- Si dangling bond back-bonded to three O atoms near the Si(001)/SiO₂ interface, model 3, 3.6 Å into the amorphous SiO2 from interface 2, total charge 0, reaction: Si• + NH3 → Si-NH2 + H: DFT (r2SCAN) (remark: one path at one site in one model; the bonds that change differ from those named; the products have a lower arrangement; not checked against measurements) FS energy referenced to the separated reactants, neutral dangling bond and gas-phase NH₃ -0.21 eV
- Si_3≡Si• defect near the interface of the HfO₂/SiO₂/Si(001) stack, 0.6 Å into the Si from interface 4, the lower (001) face of Si against SiO2, total charge 0, reaction: Si• + NH3 → Si-NH2 + H: r²SCAN+rVV10 (remark: one path at one site in one model; the released atom ends up bonded, not free; the bonds that change differ from those named; the products have a lower arrangement; not checked against measurements) FS energy referenced to the separated reactants, neutral dangling bond and gas-phase NH₃ 0.58 eV
- SiO₂ layer on Si₀.₇₅Ge₀.₂₅(001) strained to match silicon in-plane, Si dangling bond (backed by two Si and one Ge, a centre of the Pb family) near the interface, 0.9 Å into the Si0.75Ge0.25 from interface 1, total charge 0, reaction: Si• + NH3 → Si-NH2 + H: RPBE (remark: one path at one site in one model; the bonds that change differ from those named; the released atom ends up bonded, not free; may include a change elsewhere in the stack; the products have a lower arrangement; not checked against measurements) FS energy referenced to the separated reactants, neutral dangling bond and gas-phase NH₃ 0.82 eV